Within MACE-MPA-0 (machine-learned potential), ScCu3Ga2 (No. 194) is found to have an elastic modulus C44 of 23.86 GPa, a Poisson's ratio (Voigt–Reuss–Hill average) of 0.343, a longitudinal wave velocity of the polycrystalline aggregate of 4.602 km/s, a speed of sound (shear waves, polycrystal) of 2.253 km/s and a Debye temperature from elastic constants of 306.7 K.
MgCd2HgTe4 (No. 156) was studied in MACE-MPA-0+D3(BJ) (machine-learned potential), where its elastic modulus C44 equals 9.22 GPa, its Poisson's ratio (Voigt–Reuss–Hill average) equals 0.368, its longitudinal wave velocity of the polycrystalline aggregate equals 3.033 km/s, its speed of sound (shear waves, polycrystal) equals 1.387 km/s and its Debye temperature from elastic constants equals 142.7 K.
InAlSb2 (No. 156) was studied in r2SCAN meta-GGA, where its elastic modulus C44 equals 21.69 GPa, its Poisson's ratio (Voigt–Reuss–Hill average) equals 0.270, its longitudinal wave velocity of the polycrystalline aggregate equals 4.136 km/s, its speed of sound (shear waves, polycrystal) equals 2.321 km/s and its Debye temperature from elastic constants equals 241.6 K.
Within PET-OMat-S (machine-learned potential), LaCoPdP2 (P4/nmm) is found to have an elastic modulus C44 of 83.21 GPa, a Poisson's ratio (Voigt–Reuss–Hill average) of 0.288, a longitudinal wave velocity of the polycrystalline aggregate of 5.472 km/s, a speed of sound (shear waves, polycrystal) of 2.988 km/s and a Debye temperature from elastic constants of 391.0 K.
Within PET-OMat-S (machine-learned potential), Ti3Nb2Al2 (No. 166) is found to have an elastic modulus C44 of 50.44 GPa, a Poisson's ratio (Voigt–Reuss–Hill average) of 0.320, a longitudinal wave velocity of the polycrystalline aggregate of 5.963 km/s, a speed of sound (shear waves, polycrystal) of 3.069 km/s and a Debye temperature from elastic constants of 396.8 K.
FePd2Cu (No. 123) was studied in SevenNet-0 (machine-learned potential) (remark: doubtful: it relaxed to a cell whose proportions differ from the given one's by over 8%), where its elastic modulus C44 equals 63.91 GPa, its Poisson's ratio (Voigt–Reuss–Hill average) equals 0.398, its longitudinal wave velocity of the polycrystalline aggregate equals 4.234 km/s, its speed of sound (shear waves, polycrystal) equals 1.745 km/s and its Debye temperature from elastic constants equals 244.5 K.
Within MACE-MPA-0 (machine-learned potential), IrCuO4 (No. 109) is found to have an elastic modulus C44 of 33.61 GPa, a Poisson's ratio (Voigt–Reuss–Hill average) of 0.412, a longitudinal wave velocity of the polycrystalline aggregate of 5.129 km/s, a speed of sound (shear waves, polycrystal) of 1.980 km/s and a Debye temperature from elastic constants of 303.8 K.
Within PET-OMat-S (machine-learned potential), Ti3WIr2 (P4/mmm) is found to have an elastic modulus C44 of 92.20 GPa and a Poisson's ratio (Voigt–Reuss–Hill average) of 0.391.